Calculated properties

COOH on acac-precovered Mo(110) (2.3 acac/nm²) (1.75 nm² cell, acac: acetylacetonate) was studied in rev-vdW-DF2 (remark: this method missed its lab check on clean surfaces; the layer has a lower arrangement that the search missed), where its formation energy referenced to gas-phase H2O, CH4 and H2 equals 0.94 eV.
Within r2SCAN meta-GGA, N on O's site near the interface of amorphous HfO2 on amorphous SiO2 (1.3 Å into the amorphous HfO2 from interface 1, at a site bonded to 3 Hf, Fermi level at the VBM of amorphous HfO2, against N2 molecules and O2 molecules) (remark: one site in one model; not checked against measurements) is found to have a formation energy of the 0 charge state of 5.32 eV and a formation energy of the -1 charge state of 6.54 eV.
Within rev-vdW-DF2, Ni(CH3CH(CH2)CH3)Cl adsorbed on Al-terminated NiAl(100) (remark: this method missed its lab check) is found to have a ΔE_form (ref. Ni(s), CH4(g), HCl(g), H2(g)) of -0.53 eV.
CH2 on Ru(0001) precovered with 1.3 ethylbenzene molecules per nm² (1.59 nm² cell, PhEt: ethylbenzene) was studied in optB88-vdW//rev-vdW-DF2 (remark: the same calculation in rev-vdW-DF2 missed its lab check on clean surfaces), where its E_form using CH4 gas and H2 gas as references equals 0.55 eV.
Within HSE06 hybrid DFT, the fluorine-on-oxygen substitutional defect in amorphous indium-gallium-zinc oxide (In:Ga:Zn molar ratio of 3:1:2) (mean over 3 sites with 3 In around the defect's anion, Fermi level at the conduction band minimum, against ½F2 and ½O2) (remark: a learned potential made the glass; not checked against measurements; some sites trap no further electrons) is found to have an energy required to form the defect in charge state +1 of -0.83 eV.
Within r2SCAN+rVV10//rev-vdW-DF2, the CH3CH(CH3)NCC adsorbate on the Co/Si-terminated CoSi2(110) facet (remark: the same calculation in rev-vdW-DF2 missed its lab check) is found to have a formation energy referenced to gas-phase CH4, NH3 and H2 of 5.78 eV.
Within HISS, N-on-O substitutional defect near the amorphous Al2O3/amorphous InGa3Zn2O8 heterointerface (2.5 Å into the amorphous InGa3Zn2O8 from interface 1, at a site bonded to 2 Ga + 2 Zn, Fermi level at the VBM of amorphous InGa3Zn2O8, against N2 molecules and O2 molecules) (remark: one site in one model; includes a wider rearrangement of the stack; not converged with the cell's size; an unsure charge correction; not checked against measurements) is found to have a formation energy of the +5 charge state of -9.34 eV, a formation energy of the +4 charge state of -6.30 eV, a formation energy of the +3 charge state of -3.11 eV and a formation energy of the +2 charge state of -0.64 eV.
interstitial O near the interface of SiO2 on Si(110) (1.7 Å into the Si from interface 1, bonded to 2 Si at charge 0, bonded to 2 Si at charge -2, Fermi level at the VBM of Si, against O2 molecules) was studied in r2SCAN meta-GGA (remark: one site in one model; its rebonding leaves an atom further out short of a bond; its depth differs with its charge; not checked against measurements), where its formation energy of the -1 charge state equals 0.12 eV and its formation energy of the -2 charge state equals 0.84 eV.